DFT results

RbBe4As3 (space group P4/mmm), neutral As vacancy (4-fold site), 32-atom cell, from the pure elements
functional: DFT-HSE06
remark: doubtful: it includes the strain energy of another functional's geometry
formation enthalpy: 4.0 eV

Pd₃Ca₂, (110)-oriented slab, thickness ≈ 9 Å
functional: DFT-PBEsol
E_vac − EF: 3.6 eV

SnAs(101̄0) surface (space group P6₃/mmc, No. 194), t_film = 13.7 Å
functional: DFT-PBEsol
surface energy σ: 0.5 J/m^2

antiperovskite La3AlN (space group Pm-3m), Ga substituting for Al, 1 in 8
functional: MS-PBEl
electronic density of states near the Fermi level (within about 0.4 eV): 0.534 states/eV per atom

palmierite-type V₂Sr₃O₈, Ce_Sr (6-fold site), 1/6 substitution
functional: DFT-HSE06
calculated HOMO-LUMO gap: 0.000 eV
M_tot per cell: 2 μ_B
largest local spin magnetic moment μ_spin: 0.994 μ_B

InAu2Sb (space group R-3m), (11-20) surface, 10.4 Å film
functional: HSE12s
remark: doubtful: it includes the strain energy of another functional's geometry
surface energy σ: 0.6 J/m^2

MgNi4As2 (space group P42/mnm), neutral As vacancy, 28-atom cell
functional: DFT-HSE06
electronic density of states near the Fermi level (within about 0.4 eV): 0.416 states/eV per atom

cubic Hf₃N₄, Ni_Hf, 1/12 substitution
functional: r2SCAN+rVV10
energy of substitution: 7.4 eV